Computed values

Within r2SCAN + harmonic transition-state theory, an undercoordinated Si atom (two bonds to O, one to Si, one dangling) near the boundary between SiO2 and the (110) surface of Si0.75Ge0.25 strained to a Si substrate (1.4 Å into the amorphous SiO2 from interface 1, total charge 0, reaction: Si• + HCl → Si-Cl + H) (remark: one path at one site in one model; only H's modes are counted, with one too many at the saddle; no tunnelling; not checked against measurements) is found to have a forward H/D kinetic isotope effect at 125 °C of 2.5, a forward H/D kinetic isotope effect at 400 °C of 1.5, a reverse H/D kinetic isotope effect at 125 °C of 0.9 and a reverse H/D kinetic isotope effect at 400 °C of 1.0.
Within r2SCAN + harmonic transition-state theory, O vacancy in the vicinity of the a-InGaZnO4/a-SiO2 interface (model no. 2) (1.3 Å into the amorphous InGaZnO4 from interface 2, total charge +2, reaction: H in the O vacancy + H on a nearby anion → the vacancy + H2) (remark: one path at one site in one model; the reactants have a lower arrangement; only H's modes are counted, with one too many at the saddle; no tunnelling; not checked against measurements) is found to have a forward H/D kinetic isotope effect at 125 °C of 1.8 and a forward H/D kinetic isotope effect at 400 °C of 1.3.
Within r2SCAN + harmonic transition-state theory, a Si dangling bond (backed by three O) near the interface of SiO2 on Si(001) under 1.5% biaxial tension (3.6 Å into the amorphous SiO2 from interface 2, total charge 0, reaction: Si• + H2 → Si-H + H) (remark: one path at one site in one model; only H's modes are counted; no tunnelling; the same calculation in HSE06 missed its lab check) is found to have a forward H/D kinetic isotope effect at 125 °C of 5.1, a forward H/D kinetic isotope effect at 400 °C of 3.0, a reverse H/D kinetic isotope effect at 125 °C of 2.3 and a reverse H/D kinetic isotope effect at 400 °C of 1.8.
a C dangling bond with three Si back bonds near the interface of SiO2 on 4H-SiC{0001} polar faces (0.8 Å into the 4H-SiC from interface 2, the C face, (000-1), of 4H-SiC against SiO2, total charge 0, reaction: C-H + H′2 → C-H′ + HH′) was studied in r2SCAN + harmonic transition-state theory (remark: one path at one site in one model; only H's modes are counted, with one too many at the saddle; no tunnelling; the same calculation in HSE06 missed its lab check), where its forward H/D kinetic isotope effect at 125 °C equals 0.8, its forward H/D kinetic isotope effect at 400 °C equals 1.0, its reverse H/D kinetic isotope effect at 125 °C equals 0.8 and its reverse H/D kinetic isotope effect at 400 °C equals 1.0.